Compound & Symmetry & System & Theory & Remark & Result \\
\hline
AsNbO$_4$ & P$\bar{1}$ & neutral Nb$_{\mathrm{i}}$ center, 36-atom cell, from the pure elements & PET-OMat-S+D3(BJ) (machine-learned potential) & - & energy of formation -0.06 eV \\
hcp Ru(10$\bar{1}$1) surface & P6$_3$/mmc & 6.1 Å film & DFT-LDA & - & electronic density of states near the Fermi level (within about 0.2 eV) 1.474 states/eV per atom \\
WPt$_3$Ni & - & (010)-oriented slab, about 14 Å thick (on the ordered crystal's own axes), with Au for the outermost Pt & GGA-PBEsol & - & electronic density of states near the Fermi level (within about 0.2 eV) 0.828 states/eV per atom \\
ScPdGa & P-6m2 & (11-20) surface, 8.7 Å film & HSEsol & - & vacuum work function 4.37 eV \\
AcLaS$_4$(010) surface & Cm & 12.9 Å film & HISS+SOC & - & computed direct gap E$_g$,dir 3.432 eV \\
Zr$_2$Sn$_3$S$_7$Se$_3$ & Cm & atomically thin sheet, 2 layers & HSE06+D3 & - & computed band gap 1.62 eV \\
Ba$_2$In$_2$O$_5$ & C2/m & - & r²SCAN & - & m$_e$* 0.33 m_0 \\
Sr$_3$Cu$_2$AgZn$_3$ & P$\bar{6}$2c & - & r²SCAN & - & calculated density 5.527 g/cm^3; avg. NN distance r$_{NN}$ 2.890 Å; lattice parameter along the a axis 7.678 Å; lattice parameter c 8.167 Å; mean bond length at the Ag site for 9-fold coordination 3.103 Å; mean bond length at the Cu site for 9-fold coordination 2.947 Å \\
Mg$_2$NiPdO$_6$ & R3 & - & MS2 & doubtful: it includes the strain energy of another functional's geometry & heat of formation -1.56 eV per atom \\
beta-As$_2$Te$_3$ & - & atomically thin sheet, 2 layers & HSE06+D3 & - & cleavage energy 0.30 J/m² \\
BaAg$_6$In$_6$ & C2/m & neutral V$_{\mathrm{In}}$ center (site 2 of 3), 26-atom cell & r²SCAN & - & mean outward relaxation of the nearest neighbours around the defect -0.054 Å; maximum host-atom displacement 0.197 Å \\
zinc-blende AlP & F-43m & Te substituting for Al, 12.5% Te & r²SCAN & - & lattice parameter along the a axis 5.561 Å; avg. dopant–NN distance (4 neighbors) 2.666 Å; volume change per atom 4.546 % \\